With PBE, we obtain for Nb incorporated on the Mo sublattice in tetragonal ordered W<sub>0.5</sub>Mo<sub>0.5</sub>O<sub>3</sub> in P4mm (1 out of 4) a lattice constant a of 5.360 Å, a lattice constant c of 4.063 Å, a mean distance from the doped site to its 5 nearest neighbours of 1.937 Å and a change in volume per atom of 1.012 %.

Calculations on Ba4ZrTiSn2O12 in I4/mmm with PBEsol yield a volume of 13.8 Å³ per atom.